{"compound": "bare Ru(0001)", "system": "C atom (bonded to 3 H and N; one of 8 alike) of intact adsorbed Mo(NMe2)4, coverage 0.99 per nm²", "method": "RPBE ΔSCF on r2SCAN+rVV10 geometries", "remark": "not checked against measurements", "core-level C 1s binding-energy shift (relative to C bonded to 3 H and N in gaseous Mo(NMe2)4, after adding the adsorbate-free surface's work function) [eV]": -0.16}
{"compound": "gas-phase reaction V(NtBu)Br3 → V(NtBu)Br2 + Br", "method": "a collision-limit estimate on r2SCAN-D4//PBE0-D3(BJ)", "remark": "not checked against measurements", "log10(k∞,max/s⁻¹) at 200 °C": -15.7, "log10(k∞,max/s⁻¹) at 300 °C": -9.7, "log10(k∞,max/s⁻¹) at 400 °C": -5.6}
{"compound": "Al₃Sc", "space_group": "Pm3̄m", "system": "Nb_Sc", "method": "DFT-r2SCAN", "Nb Bader charge [e]": -0.15, "local magnetic moment on Nb [μ_B]": 0.0, "V_rel [Å^3]": -7.0, "nearest Nb–Al separation [Å]": 2.87}
{"compound": "gas-phase oxidative addition of SiH₄ to Ir(Me-amd)(CO)₂ to give IrH(Me-amd)(SiH₃)(CO)₂", "system": "Me-amd: N,N'-dimethylacetamidinate", "method": "PW6B95-D3(BJ)//ωB97X-D3(BJ)", "remark": "the same calculation in ωB97M-V missed its lab check on activation energies", "activation enthalpy at 298 K relative to the separated reactants on the singlet surface [kJ mol⁻¹]": 46.2}